DFT results

intermetallic Ag4InBi (F-43m) | SevenNet-l3i5 (machine-learned potential) | formation energy 0.02 eV per atom